Computed values

compound; space group; theory; result
Y2Al2Ge; Cmcm; r²SCAN; "C44 57.1 GPa; C55 74.8 GPa; C66 53.7 GPa"
ScTiRuO6; P-31c; r²SCAN; "C11 344 GPa; C12 151 GPa; C13 131 GPa; C33 220 GPa; C44 98.4 GPa; C15 8.3 GPa"
Bi2CuF12; #2; r2SCAN+rVV10; "C44 18.8 GPa; C55 22.8 GPa; C66 14.9 GPa; C14 -3.3 GPa; C15 -0.1 GPa; C16 -3.4 GPa"
Cs4SnGeS6; #8; r2SCAN+rVV10; "C44 4.1 GPa; C55 10.1 GPa; C66 2.5 GPa; C15 5.9 GPa; C25 -0.1 GPa; C35 -0.9 GPa"
Sc2MgZr; #123; r²SCAN; "C11 113 GPa; C12 19.7 GPa; C13 48.8 GPa; C33 75.7 GPa; C44 60.4 GPa; C66 14.5 GPa"
FeNi3; #139; r²SCAN; "C11 286 GPa; C12 173 GPa; C13 168 GPa; C33 298 GPa; C44 127 GPa; C66 144 GPa"
CuFeSe4; #10; r²SCAN; "C44 32.9 GPa; C55 44.0 GPa; C66 25.5 GPa; C15 -1.0 GPa; C25 1.2 GPa; C35 7.7 GPa"
V5Ge; Cmmm; r²SCAN; "C44 85.7 GPa; C55 92.6 GPa; C66 56.7 GPa"
GaAl5; #65; r²SCAN; "C44 30.4 GPa; C55 34.0 GPa; C66 34.6 GPa"
Ag2HgSiTe2Se2; #5; r2SCAN+rVV10; "C11 44.7 GPa; C12 25.7 GPa; C13 22.8 GPa; C22 48.7 GPa; C23 33.8 GPa; C33 60.1 GPa"
Ni5AsTe2; I4/mmm; r2SCAN+rVV10; "C11 118 GPa; C12 -20.2 GPa; C13 33.6 GPa; C33 62.1 GPa; C44 33.1 GPa; C66 11.5 GPa"
Y2Ga6Al; #164; r²SCAN; "C11 118 GPa; C12 63.2 GPa; C13 54.3 GPa; C33 157 GPa; C44 47.2 GPa; C14 -17.8 GPa"